Computed values

Compound & Symmetry & Theory & Voigt–Reuss–Hill shear modulus [GPa] & E_VRH [GPa] & ν (Hill average) & Polycrystalline longitudinal sound velocity [km/s] & Polycrystalline transverse sound velocity [km/s] & Debye temperature ΘD from the average sound velocity [K] \\
\hline
orthorhombic Cu₂SiTe₃ & #44 & MACE-MPA-0 (machine-learned potential) & 19.87 & 52.49 & 0.321 & 3.681 & 1.891 & 210.7 \\